Simulation summary

## TiF in R-3m, sheet, 1 layer
rVV10 results
WF: 4.44 eV

## intermetallic NaCaNi4In4 in P-1, #2
r²SCAN+rVV10 results
E_form: -0.14 eV atom⁻¹

## intermetallic Rh3Pt in I4/mmm, #139, V_{Rh}^0 center (site 2 of 2), in the platinum-rich limit, using a cell of 32 atoms
r2SCAN meta-GGA results
formation energy E_f: 1.39 eV

## magnesium iodide (MgI2) in P3m1, #156, two-dimensional structure, 2L
HSE06+D3 results
calculated Eg: 4.54 eV

## yttrium cadmium germanide (Y2CdGe2) in P4/mbm, #127, Ga_{Ge} center, 1/12 substitution
r²SCAN+SOC results
remark: doubtful: it includes the strain energy of another functional's geometry
substitutional energy: 0.29 eV

## Pt2PdNi5 in R3m
EAM (force field) results
G_VRH: 57.51 GPa
modulus of elasticity (Hill average): 155.5 GPa
elastic constant C11: 270.5 GPa
elastic constant C12: 141.5 GPa
elastic constant C13: 119.3 GPa
elastic constant C33: 277.0 GPa

## rhombohedral barium bismuthate in R-3, #148, Mn_{Bi} center (site 2 of 2), 1/6 substitution
DFT (PBEsol) results
remark: doubtful: the moment doesn't fit the electron count, so bands are partly filled on this k-mesh
mean density of states in a window of roughly ±0.4 eV centred on EF: 0.133 states/eV per atom
spin polarisation near the Fermi level: 14.90 %
total spin magnetic moment of the cell: 3.081 μ_B
maximum local spin moment: 2.612 μ_B

## YScCSe in P6_3mc, #186
DFT (PBEsol) results
lowest q = 0 optical phonon frequency ν_opt (minus sign if imaginary): 83.42 1/cm

## intermetallic VCo8 in I4/mmm, #139, (110) face, 20.9 Å thin film
MEAM (force field) results
surface energy σ: 2.20 J/m^2

## SrCoSeO6 in P312, neutral Sr interstitial, 27-atom cell
r2SCAN meta-GGA results
remark: doubtful: the run may have ended in a false, metastable or unconverged electronic or spin state
mean density of states in a window of roughly ±0.4 eV centred on EF: 0.249 states/eV per atom
spin polarisation near the Fermi level: -6.31 %
total spin magnetic moment of the cell: 8.967 μ_B

## strontium molybdate (SrMoO4) in Cmcm, #63, (100) face, 3.8 Å thin film
TASK results
IP: 7.47 eV

## intermetallic WPtAu in P4/nmm, #129, (110) face, 9.8 Å thin film
vdW-DF3-opt2 results
mean density of states in a window of roughly ±0.2 eV centred on EF: 0.626 states/eV per atom